Simulation summary

Compound & Symmetry & System & Theory & Remark & Result & measured \\
\hline
CuAl2-type RhZr$_2$ & - & - & PBEsol & - & mean density of states in a window of roughly ±0.4 eV centred on E$_F$ 1.240 states/eV per atom & - \\
AsCdCs$_4$P & R3m & (11$\bar{2}$0) surface plane, film 12.4 angstroms in thickness & PBEsol & - & specific surface energy 0.21 J/m² & - \\
NaI & Fm-3m & Li substituting for Na, 1 in 16 & MACE-MPA-0 (machine-learned potential) & - & ΔE$_{sub}$ 0.24 eV & - \\
MoReS2Te2 & Imm2 & (110) surface, 5.0 Å film & RPBE & doubtful: it includes the strain energy of another functional's geometry & specific surface energy 0.35 J/m² & - \\
GaIn$_3$SSe$_3$ & P3m1 & neutral native Ga interstitial (Ga$_{\mathrm{i}}$), 32-atom simulation cell, with respect to the elemental phases & PBE+D3(BJ) & doubtful & E$_f$ 1.02 eV & - \\
AlN$_3$Sc$_2$ & C2/m & - & PBEsol & - & mean atomic volume 10.3 A^3/atom & - \\
IrNi$_2$Si$_4$Zr & Pm & - & PET-OMat-S (machine-learned potential) & - & mean atomic volume 14.3 A^3/atom & - \\
N$_2$SnZn & Pca2$_1$ & (100) surface plane, film 5.9 angstroms in thickness & PBE & - & valence band maximum below the vacuum level 5.07 eV & - \\
GeN$_8$Si$_2$Sn$_3$ & Pm & neutral N vacancy (V$_{\mathrm{N}}$) (site 1 of 8), 28-atom simulation cell, with respect to the elemental phases & SevenNet-0 (machine-learned potential) & - & E$_f$ 2.86 eV & - \\
CdTeMoO6 & P-421m & Al substituting for Cd, 1 in 4 & PBE+D3(BJ) & doubtful & ΔE$_{sub}$ -2.33 eV & - \\
Mo$_3$S$_6$Se$_2$W & Cm & Mo-site Bi (Bi$_{\mathrm{Mo}}$) (site 3 of 3), 1 out of 6 & PET-OMAD-S+D3(BJ) (machine-learned potential) & - & ΔE$_{sub}$ 6.01 eV & - \\
SiTa$_2$ & I4/mcm & - & r2SCAN & - & lattice parameter a 6.172 Å; lattice parameter c 5.054 Å & a = 6.157, c = 5.039 Å (Al2Cu type, tetragonal) \\